Simulation summary

At the r²SCAN level, monoclinic O7 Sc1 Si2 Y1 (C2/c, no. 15) (C2 configuration, 33% heteroatomic pairs) shows a ΔHf of -3.46 eV/atom. At the PET-MAD-S 1.6 (machine-learned potential) level, rhombohedral Ag1 Zr1 (R-3m, no. 166) shows a ΔHf of 0.16 eV/atom. According to GGA-PBE, Ta2Nb3N5 (Cm) (+2% biaxial strain in the (001) plane) has a DOS near EF (about ±0.2 eV) of 0.067 states/eV per atom, an energy relative to the unstrained structure of 17.91 meV per atom and an average in-plane stress (σxx + σyy)/2 (tensile > 0) of 12.84 GPa. At the GGA-PBEsol level, BaMnO3 (P63cm) (+1% uniaxial strain along [0001]) shows a calculated bandgap of 0.22 eV. According to LDA, rhombohedral Ba1 Hg1 O2 (R-3m, no. 166) has an electron effective mass of 0.54 m₀. At the GW (G₀W₀@PBE) level, cubic Li3Bi (-0.75% strain applied along the [111] axis) shows a calculated lowest direct bandgap of 1.893 eV. At the GGA-PBE level, hexagonal Ga1 N5 Sr6 (P63/mcm, no. 193) shows an elastic stiffness coefficient c13 of 24.48 GPa, an elastic stiffness coefficient c33 of 126.4 GPa, an elastic stiffness coefficient c44 of 16.24 GPa, a Poisson's ratio νH in the Hill approximation of 0.300, an isotropic aggregate VP of 4.734 km s⁻¹ and a transverse acoustic velocity vT in polycrystalline form of 2.528 km s⁻¹. According to GGA-PBE, hexagonal Ge1 Ni2 (P63/mmc, no. 194) has a DOS near EF (about ±0.2 eV) of 0.634 states/eV per atom.